Bi2Pt2Li3Na (No. 160)
functional: r2SCAN
theoretical density: 9.53 g/cm^3
cohesive energy Ec: 3.22 eV per atom
density of states at the Fermi level: 0.29 per eV per atom

Pd3K2Se4 (No. 69)
functional: r2SCAN
theoretical density: 5.07 g/cm^3
decomposition energy ΔEd (compound minus competing phases): -43 meV/atom
cohesive energy Ec: 3.49 eV per atom